Computed values

Formula & Space group & System & Functional & Remark & Result \\
\hline
ordered Mg$_{0.75}$Cd$_{0.25}$Te & No. 215 & - & PBEsol & - & frequency of the lowest Γ-point optical mode (negative values denote imaginary frequencies) 40.97 1/cm; lattice thermal conductivity (κ$_{xx}$ + κ$_{yy}$ + κ$_{zz}$)/3 at 300 K 5.617 W m⁻¹ K⁻¹; κ$_{l}$,avg (300 K, no isotope scattering) 5.725 W m⁻¹ K⁻¹ \\
Sb$_{2}$N$_{2}$TeSe & No. 2 & - & rVV10 & - & conduction-band effective mass 0.84 m0 \\
Ga$_{2}$CoFe & No. 12 & - & SOGGA11 & - & density of electronic states g(E) within roughly 0.4 eV on either side of the Fermi level 0.988 states/eV per atom; spin polarization near the Fermi level -21.36 %; maximum local spin moment 0.489 Bohr magnetons \\
CuAg$_{4}$ & No. 139 & - & BEEF-vdW & - & E$_{form}$ 0.04 eV/atom \\
SrBa$_{2}$As$_{2}$ & No. 164 & - & r²SCAN & without LO-TO splitting & ω$_{max}$(Γ) 144 1/cm \\
ZnRb$_{4}$Sb$_{2}$ & No. 166 & using the K$_{4}$ZnSb$_{2}$ cell parameters & DD-RSH-CAM & - & theoretical band gap 2.04 eV \\
LiNi$_{4}$Sb & No. 12 & - & AM05 & - & density of electronic states g(E) within roughly 0.2 eV on either side of the Fermi level 0.801 states/eV per atom \\
ordered Sr$_{0.5}$Ca$_{0.5}$O & No. 141 & - & r²SCAN & without LO-TO splitting & ω$_{max}$(Γ) 359 1/cm \\
TbGeBi & No. 63 & - & PBEsol & - & density of electronic states g(E) within roughly 0.2 eV on either side of the Fermi level 2.581 states/eV per atom; spin polarization near the Fermi level -84.56 %; maximum local spin moment 5.703 Bohr magnetons \\
ZnPt$_{3}$CaSr & No. 160 & under uniaxial strain of +0.75% in the [1$\bar{1}$00] direction & MACE-MPA-0 (machine-learned potential) & without LO-TO splitting & ω$_{max}$(Γ) 201 1/cm \\
HfMoGe4 & C2/m & on the lattice of NbMoGe4 & PBEsol & without LO-TO splitting & ω$_{max}$(Γ) 244 1/cm \\
Ca$_{2}$Li$_{2}$PAs & No. 187 & - & r²SCAN & - & orientationally averaged effective hole mass (harmonic average) 0.277 m0 \\
TaZrSeTe$_{3}$ & No. 156 & -0.5% biaxial strain parallel to (0001) & vdW-DF3-opt2 & - & mean atomic volume 26.8 Å³ per atom \\
Te2Se & Cmcm & - & rev-vdW-DF2 & - & mean atomic volume 31.4 Å³ per atom \\
Al2AsSb & P-4m2 & - & GAM & - & mean atomic volume 27.3 Å³ per atom \\
ZnN6 & C2 & - & PET-OMat-S (machine-learned potential) & without LO-TO splitting & ω$_{max}$(Γ) 2314 1/cm \\